| compound | system | functional | remark | e31 [C/m2] | e32 [C/m2] | e15 [C/m2] | e24 [C/m2] |
|---|---|---|---|---|---|---|---|
| Al,Gd-codoped polar orthorhombic (Pca2_1) HfO2 with Al on 6.25% and Gd on 6.25% of the cation sites and compensating vacancies on 3.12% of the O sites | 0 GPa, Hf28Al2Gd2O62 quasirandom supercell, single configuration, single domain, 1-axis on the long axis, 3-axis on the polarization vector as defined from cubic fluorite | DFT (PBEsol) | not checked against measurements; the polar phase is strongly distorted | -0.04 | -0.77 | 0.24 | 1.38 |